Computed values

Hf3Si2 in P4/mbm, Pb substituting for Si, 1 in 12 / r²SCAN-L / density of states within about 0.4 eV of the Fermi energy 0.647 states/eV per atom
CoTiRhSe$_4$ in #8 / PBEsol / total magnetic moment per atom 0.08 μB per atom
ordered Sr$_{0.5}$Ca$_{2.5}$Mg$_2$ in #123, Na$_\text{Ca}$ (site 2 of 3), 1 out of 20 / HISS / density of states within about 0.4 eV of the Fermi energy 0.736 states/eV per atom
InSbO$_3$, 2D slab / r2SCAN / E$_{vac}$ − E$_{CBM}$ 2.02 eV
IrRhZnAl in #216 / r2SCAN / heat of formation -0.77 eV/atom
Sr2PdAuIn4 in Amm2, (010) surface, 9.1 Å film / MACE-MPA-0 (machine-learned potential) / surface energy γ 0.68 J/m²
Ta$_2$AlC MAX phase in #194, (10-10)-oriented surface, 10.6 Å thick film / HSE06 (remark: doubtful: it includes the strain energy of another functional's geometry) / surface energy γ 3.28 J/m²
Zr$_2$Zn$_3$ in #127, (100)-oriented surface, 12.9 Å thick film / LDA / calculated energy band gap 0.00 eV
TiPdCuIn in #216, (110)-oriented surface, 4.4 Å thick film / HSE06 / work function 4.19 eV
Cd3Hg4STe6 in Cm / Stillinger-Weber (force field) / V/N 32.4 A^3/atom
Mg6AgAl in I4/mmm, (100) surface, 8.9 Å film / PBEsol / work function 3.77 eV
Ta3VN3 in Fmm2 / r2SCAN / V/N 11.3 A^3/atom
C15 YbFe2 in Fd-3m, Ni substituting for Fe, 1 in 16 / r2SCAN / density of states within about 0.4 eV of the Fermi energy 2.273 states/eV per atom / spin polarization near the Fermi level -81.18 % / net spin magnetic moment per cell 36.06 Bohr magnetons / highest spin magnetic moment among all atomic sites 2.651 Bohr magnetons
MnFe3CoNi in P4mm, (110) surface, 6.9 Å film / PBEsol (remark: doubtful) / highest spin magnetic moment among all atomic sites 3.184 Bohr magnetons
Y$_3$Ir$_2$NiAl$_3$ in #189, (10-10)-oriented surface, 17.9 Å thick film / r2SCAN / density of states within about 0.2 eV of the Fermi energy 0.642 states/eV per atom
Mg2Zr2Zn in I4/mmm, (001) surface, 10.3 Å film / PBEsol / density of states within about 0.2 eV of the Fermi energy 0.753 states/eV per atom